Simulation summary

With HISS, we obtain for trigonal Ga₄NP₂Sb [#156] (+2% [1-100] uniaxial strain) a volume of 19.6 Å³/atom.